Computed values

At the r2SCAN meta-GGA level, Al5 B1 Hf3 in R32 (remark: doubtful: the cell and its end members may not have kept one structure) shows a formation energy referenced to the P6/mmm phases of HfB2 and HfAl2 of 254.7 meV per atom.